Calculated properties

## TaSn3S8 (P2/m), Se substituting for S (site 1 of 4), 1 in 16
rVV10 results
density of states N(E) averaged over approximately E_F ± 0.4 eV: 0.172 states/eV per atom

## Ta3B4 (Immm), Sr substituting for Ta (7-fold site), 1 in 15
r2SCAN+rVV10 results
density of states N(E) averaged over approximately E_F ± 0.4 eV: 0.222 states/eV per atom

## TaTiB3 (Cmcm), point defect V_Ta^0, 50-atom supercell
optB88-vdW results
density of states N(E) averaged over approximately E_F ± 0.4 eV: 0.224 states/eV per atom

## Ga6Rh4Sr (P-6m2), point defect Sr_i^0, 33-atom supercell
OFR2 results
density of states N(E) averaged over approximately E_F ± 0.4 eV: 0.407 states/eV per atom